Computed values

With DFT-r2SCAN, we obtain for VWFe (P4/nmm) an avg. Im ε_inter for λ from 800 to 2500 nm of 34. Calculations on Ti2Ni3Zn (P4/mmm) with DFT-r2SCAN yield an avg. Im ε_inter for λ from 800 to 2500 nm of 35. Calculations on MgMnB4 (P6/mmm) with DFT-r2SCAN yield an avg. Im ε_inter for λ from 800 to 2500 nm of 18. With r2SCAN+rVV10, we obtain for Y4SnTeSe2 (P2/m) an avg. Im ε_inter for λ from 800 to 2500 nm of 11.